Calculated properties

* a regular C-C bond with added NH near the interface of SiO2 on the polar faces of 4H-SiC (model 4), 1.1 Å into the 4H-SiC from interface 1, the Si face, (0001), of 4H-SiC against SiO2: r²SCAN (remark: one site in one model; a lower structure may be missing; the defect moves or rebonds away from this site; not checked against measurements) binding energy (positive if bound) relative to a free NH radical, charge 0 before and after 3.47 eV, binding energy (positive if bound) relative to a free NH radical (Fermi level at mid-gap of 4H-SiC) 3.47 eV, binding energy (positive if bound) relative to a free NH radical (Fermi level at the CBM of 4H-SiC) 3.47 eV
* As vacancy with added NH near the interface of Al2O3 on As-terminated In0.5Ga0.5As(001), in the In0.5Ga0.5As, 1.1 Å away from interface 1 with Al2O3, top (001) face, arsenic termination: r²SCAN (remark: one site in one model; not checked against measurements) binding energy (positive if bound) relative to a free NH radical, charge +1 before and after 5.11 eV, binding energy (positive if bound) relative to a free NH radical, Fermi level at the VBM of In0.5Ga0.5As 5.11 eV, Eb relative to an isolated NH radical (positive if bound), EF at midgap of In0.5Ga0.5As 5.11 eV, Eb(NH) relative to the isolated NH radical, Eb > 0 if bound, EF = EC of In0.5Ga0.5As 5.11 eV
* V_S–NH complex near the a-SiO2/monolayer MoS2 interface, 1L-MoS2 side of interface 1, defect-interface separation 1.5 Å: r2SCAN+rVV10 (remark: one site in one model; not checked against measurements) binding energy (positive if bound) relative to a free NH radical, charge 0 before and after 6.40 eV, binding energy (positive if bound) relative to a free NH radical (Fermi level at the VBM of monolayer MoS2) 6.40 eV, binding energy (positive if bound) relative to a free NH radical (Fermi level at mid-gap of monolayer MoS2) 6.40 eV
* near-interface O vacancy with added NH, for a-Al2O3 on a-SiO2, 0.6 angstroms inside the Al2O3 (amorphous) from interface 1: HISS (remark: one site in one model; not checked against measurements) binding energy (positive if bound) relative to a free NH radical, charge +1 before and after 5.21 eV, binding energy (positive if bound) relative to a free NH radical, charge 0 before and after 6.10 eV, BE w.r.t. free NH radical (EF at amorphous Al2O3 CB minimum, positive = bound) 6.10 eV